Simulation summary

compound  space group  theory  result
C14H14O5  P-1, no. 2  r²SCAN+rVV10  electron effective mass m* 4.30 m_e
DyH2I  R-3m, no. 166  r²SCAN+rVV10 shifted to the HSE06 gap  n⊥c (λ = 589 nm) 2.66; n (E ∥ c, λ = 589 nm) 2.48